Calculated properties

crystal	space group	system	method	remark	result
SiH2Cl2 adsorbate on Si(111) with a complete Si–OH termination layer	-	coverage 0.87 per nm², intact	r²SCAN+rVV10	an idealized termination	d_min(H···Cl) for O-H···Cl hydrogen bonds donated by the surface 2.36 Å; largest Si-Cl bond length change upon adsorption 0.050 Å; largest Si-H bond length change upon adsorption -0.009 Å
(111)Si/SiO2 structure	-	O atom (bonded to 2 Si at 1.59 to 1.78 Å with an angle of 120°; 2.3 Å from the defect's centre; 5.8 Å into the amorphous SiO2 from the other interface) at interstitial H (charge -1; 6.0 Å into the amorphous SiO2 from the interface) in a stack	HSE	one small model of the interface	IAO partial charge on O in the ground state -0.94 e
aqueous Sc(OH)2(H2O)-NHSc(OH)2(H2O) + OH⁻ reaction (Sc–N cleavage, ScN cluster model)	-	3 further explicit waters, etchant at 1 mol/L, hydrolysis	LC-ωPBE-D3(BJ)/SMD//B3LYP-D4	this method missed its lab check; includes the metal's uptake of water; the metal may hold too few waters; forms with a further bridge, which can be much lower, were left out	free energy of the product complex with respect to the isolated reactants at 25 °C -135.4 kJ mol⁻¹
additional phosphorus atom in the amorphous Ru72B28 matrix	-	relaxed from the largest voids, mean over sites	r²SCAN	not checked against measurements; a learned potential made the glass; some hops end in hardly any well	dissolution energy at the saddle point of the lowest-barrier hop, relative to bulk P 0.59 eV
WC (tungsten carbide)	P-6m2	freestanding 1.28 nm thick membrane with (0001) surface orientation, made, 9 atomic layers, both faces W-terminated, with 6.8 N atoms/nm² adsorbed in an ordered layer on the top face	PBEsol on rescaled r²SCAN geometries	this method missed its lab check on elements' work functions	WF (avg. of top and bottom faces) 5.49 eV
adsorbate-free MgO(100)	-	ligand transfer O* + PF5 → O-PF4* + F*, which hands F to a top Mg atom (originally bonded to 5 O), 1.41 nm² cell	ωB97M-V//r²SCAN+rVV10	not checked against measurements	binding energy of the reactant on the surface before reaction (negative if bound) -2.86 eV
wurtzite AlN	P63mc	sulfur-hafnium pair (S_N–Hf_Al), charge 0, spin 1, about C3v symmetry, nucleus: N with 4 Al at 1.93 to 1.96 Å and 1 Hf at 2.45 Å, 2.45 Å from the atom with the most spin	HSE	-	isotropic ¹⁴N hfcc -1.37 MHz; axial part b of the ¹⁴N hyperfine interaction (A∥ = a_iso + 2b) -0.56 MHz; quadrupolar coupling constant CQ for nitrogen-14 0.50 MHz; quadrupolar asymmetry parameter ηQ 0.00; Voronoi spin population of the atom 0.057 electrons; site-projected net spin of s character (PAW sphere) -0.001 electrons
Ge	Fd-3m	Fe_Ge at the perfect screw dislocation, Burgers vector 1/2⟨110⟩, line along ⟨110⟩, core structure: glide set, reconstructed with a double period, one defect per 16.1 Å of line	HSE06 on r²SCAN geometries	the same calculation in r2SCAN missed its lab check in Si; an electronic state is unsure	segregation energy to the dislocation with EF at VBM + 0.17 eV, sign chosen so that positive means attraction 0.94 eV; segregation energy to the dislocation with EF at VBM + 0.42 eV, sign chosen so that positive means attraction 0.89 eV
indium gallium oxide (amorphous, 2 In per 1 Ga)	-	Ga atom (neighbours O at 1.83, 1.85 and 1.90 Å; H at 1.57 Å; nearest metal Ga at 3.04 Å; 1.57 Å from the defect) at an O vacancy holding one H (charge -1; as H on metal; the missing O was bonded to 2 In and 2 Ga; nearest metals In at 1.9 Å, Ga at 1.9 Å, Ga at 2.1 Å, In at 2.6 Å and Ga at 3.5 Å)	r²SCAN	such values missed their lab check; a learned potential made the glass; metals trap two of the electrons, and in HSE06 such forms are almost never as stable as charge +1; the sign means little, as η is near 1	gallium-71 quadrupolar coupling C_Q 11.3 MHz; ηQ 0.98
gaseous Cu(NH2)2	-	name: diamidocopper	binary-encounter-Bethe (BEB) theory on Hartree-Fock orbitals with an ωB97M-V threshold	not checked against measurements; its ionization threshold is unsure	total electron ionization cross section at 10 eV 0.157 Å²; total electron ionization cross section at 12 eV 0.606 Å²; total electron ionization cross section at 15 eV 1.41 Å²; total electron ionization cross section at 20 eV 2.93 Å²
gallium zinc oxide (amorphous, 1 Ga per 2 Zn)	-	O atom (bonded to 4 Zn; 3.22 Å from the defect) at an O vacancy holding one H (charge +1; as H on metal; the missing O was bonded to 1 Ga and 3 Zn; nearest metals Zn at 1.7 Å, Zn at 2.3 Å, Zn at 2.5 Å, Zn at 2.6 Å and Ga at 3.3 Å)	HSE06 on r²SCAN geometries	such values missed their lab check; a learned potential made the glass; includes a lasting rearrangement of the glass	NQCC C_Q for ¹⁷O -2.37 MHz
the aqueous conversion of [Ni(C2H3O2)3(H2O)3]⁻ (octahedral, triplet, ligand bound by 3 carboxyl O) to [Ni(C2H3O2)3(H2O)]⁻ (octahedral, triplet, ligand bound by 5 carboxyl O)	-	balanced by liquid water; ligand, in any protonation state: acetate	PBE0-D3(BJ)/SMD//B3LYP-D4 with no outer waters	not checked against measurements	ΔG° at 25 °C -4.0 kJ mol⁻¹
InAlP2 (indium aluminum phosphide)	P-4m2	copper at an interstitial site, with the pure elements as reservoirs	r²SCAN with HSE06 band edges	a lower state may be missing; not checked against measurements	formation energy (EF = Eg/2) 1.12 eV; preferred defect charge q with the electron chemical potential at mid-gap 1 e
[Ga(C7H4O3)(H2O)4]+ in aqueous media	-	octahedral, singlet, ligand bound by 1 carboxyl O and 1 phenolic O; ligand, in any protonation state: salicylate	B3LYP-D4/C-PCM with 12 explicit outer waters	-	Ga–O(ligand carboxyl) bond distance (mean) 1.930 Å; mean bond length from Ga to the ligand's phenolic O 1.931 Å; mean gallium–oxygen distance for inner-sphere water ligands 2.018 Å; nHB donated to outer-shell waters 8; number of H-bonds accepted from outer-shell waters 4
InGaZnO4 (indium gallium zinc oxide)	P2/m	tin-lithium pair (Sn_In–Li_Zn), with its cations ordered, on the In site with 6 O neighbours at a mean 2.19 Å, net spin 2 μB at charge +2 and 1 μB at charge +1	DD-r²SCAN	the pair isn't bound at some charges	ΔQ (+2/+1) 2.95 amu^½ Å; largest atom displacement on changing charge state, +2/+1 0.17 Å
bare GaN (10-10) substrate	-	F atom (bonded to C; one of 6 alike) of intact adsorbed hexafluoroacetylacetone (enol), coverage 1.01 per nm²	HSE06 ΔSCF on r²SCAN+rVV10 geometries	its lab check passed, but had no case like this; at best metastable, as a reacted form is lower	EB(F 1s) (adsorbate-free surface E_vac = 0, calibrated to one experimental line) 692.80 eV
PtSi	Pnma	(001) surface, MnP-type structure, axes b < a < c, 17.9 Å slab, relaxed in the 1×1 cell, cut between atomic planes 0.98 Å apart, with Si outermost on both sides, for the outermost Si atom	r²SCAN	in r2SCAN the structure is unstable, or nearly so, even before it's strained	vertical shift from the bulk lattice site (positive towards the vacuum) 0.03 Å; in-plane displacement from the bulk position 0.07 Å; partial charge from Bader analysis 0.78 e; shortest silicon-platinum distance 2.435 Å
a-Si3N4 (NH2 areal density = 4.3 nm⁻², NH areal density = 4.3 nm⁻²)	-	etch step (*N)2Si(OH)2 + H2O(g) → (*N)Si(OH)3 + *NH (H2O breaking the Si-N back bond; once the site has reacted with 1 H2O), at the Si that starts bonded to O at 1.65, O at 1.66, N at 1.74 and N at 1.74 Å, whose 1.74 Å bond breaks, 1.16 nm² cell	HSE06-D3(BJ)//r²SCAN+rVV10	not checked against measurements; its edge-sharing tetrahedra may be unusually reactive; one patch of a glass that a learned potential made; one site of one small amorphous model; the surface is metastable, as it has a lower form	reaction energy ΔEr (product relative to isolated reactants) -0.48 eV
the reaction ScCp2Cl* → ScCpCl* + (Cp)* on Al/Sc-terminated Al3Sc(111) precovered with 6.9 CH3 per nm²	-	2.03 nm² cell	rev-vdW-DF2	this method missed its lab check on clean surfaces' barriers; the barrier may be far too high, as the path may not begin at the reactant's lowest pose; DFT didn't follow the whole path; it binds differently on the clean surface; the clean surface's value is doubtful	coverage-induced shift of the transition-state energy from its clean-surface value, both relative to the gas phase 2.18 eV
WC-type TaN	-	vacancy-nickel pair (Va_Ta–Ni_Ta), in the lowest form on its migration path	RPBE	a rival form or path lies close; not checked against measurements	lowest eigenvalue of the elastic dipole tensor (positive for lattice expansion) -16.4 eV; middle principal value of the elastic dipole tensor Pij (positive = expands the crystal) -3.8 eV; maximum eigenvalue of the elastic dipole tensor Pij (positive = expansive) -3.8 eV
amorphous SiO2 with 4.1 OH groups per square nanometer	-	reaction O-H* + O-GeI3* → (O)2GeI2* + HI (later ligand exchange; following O-H* + GeI4 → O-GeI3* + HI; the grafted Ge is bonded to one O of the surface), 1.45 nm² cell	HSE06-D3(BJ)//r²SCAN+rVV10	r2SCAN+rVV10 missed its lab check on barriers; one patch of a glass that a learned potential made	Ea 1.58 eV; barrier for the back reaction of the adsorbed products 0.77 eV
an As dangling bond (backed by three Ga) near the interface of HfO2 on GaAs(110)	-	1.2 Å into the GaAs from interface 2, the lower (110) face of GaAs against HfO2, total charge 0, reaction: among the atoms of As• + HCl, a step that breaks As-H, Hf-Cl and Hf-Cl and forms As-Cl, Hf-H and Hf-H	HSE	one path at one site in one model; a more direct path may be much lower; not checked against measurements	relative energy of the transition state (zero: separated neutral dangling bond and HCl gas molecule) 2.08 eV
Si on Hf's site near the interface of HfO2/SiO2 on Si(001)	-	0.1 Å into the amorphous SiO2 from interface 3, the second interface of SiO2 with HfO2, at a site bonded to 7 O, Fermi level at the VBM of Si, against Si and hcp Hf	HISS	one site in one model; includes a wider rearrangement of the stack; a hybrid's energy for a metal is a doubtful reference; not checked against measurements	formation energy of the defect with charge q = 0 3.30 eV
gallium zinc oxide (amorphous, 2 Ga per 1 Zn)	-	O atom (bonded to 2 Ga and 1 Zn; 3.42 Å from the defect) at interstitial H (charge -1; as a hydroxyl; nearest metals Ga at 2.4 Å, Ga at 2.4 Å, Ga at 2.7 Å, Zn at 2.8 Å and Ga at 3.1 Å)	r²SCAN	not checked against measurements; a learned potential made the glass; metals trap two of the electrons; includes a lasting rearrangement of the glass; without the cell's charged background, about 0.2 eV higher per unit of positive charge; with the core hole its sign may differ	O 1s binding energy shift without final-state effects, relative to the O average in the defect-free film -0.18 eV; ΔEB(O 1s, initial state) with respect to the same site in the defect-free cell -0.01 eV